{"compound": "tetragonal Ga₂SiTe", "space_group": "I4̄2d, #122", "method": "r2SCAN", "formation energy [eV per atom]": -0.2}
{"compound": "rhombohedral Sr₃Bi₂Se₆", "space_group": "R3̄m, #166", "method": "r2SCAN", "formation energy [eV per atom]": -1.5}
{"compound": "MnPd6Bi", "space_group": "P4/mmm", "method": "r2SCAN", "formation energy [eV per atom]": -0.3}
{"compound": "monoclinic Y₂Cl₃ (yttrium sesquichloride)", "space_group": "C2/m, #12", "method": "vdW-DF3-opt2", "formation energy [eV per atom]": -2.1}
{"compound": "B1 lanthanum monosulfide", "method": "r2SCAN", "formation energy [eV per atom]": -2.4, "observed": "formation enthalpy -456 kJ/mol (298 K)"}
{"compound": "AlVW2O8", "space_group": "P2/c", "method": "r²SCANh", "formation energy [eV per atom]": -2.5}
{"compound": "Ti2PdAl3", "space_group": "P63/mmc", "method": "r2SCAN", "formation energy [eV per atom]": -0.6}
{"compound": "Ba2Zn3F10", "space_group": "C2/m", "method": "r2SCAN", "formation energy [eV per atom]": -3.3}